Simulation summary

| compound | symmetry | theory | electron effective mass m* [m_0] |
|---|---|---|---|
| SrCaSn2Te4 | P2/m | DFT (PBEsol) | 0.18 |
| orthorhombic Cd3 Hg1 Se2 Te2 | Cmm2, #35 | DFT (r2SCAN) | 0.05 |
| hexagonal Ir1 K1 Te2 | P6$_3$/mmc, #194 | hybrid DFT (HSE06) | 0.27 |
| triclinic As1 In3 Te4 Zn1 | P1, #1 | DFT (r2SCAN) | 0.10 |
| AlPGeS | P3m1 | DFT-LDA | 0.44 |
| rhombohedral Hg1 S3 Se1 Zn3 | R3m, #160 | SOGGA | 0.11 |
| trigonal Hf2 Pt1 S4 Se2 | P3m1, #156 | optB88-vdW | 0.65 |
| NaInGeF6 | P312 | DFT (PBEsol) | 0.61 |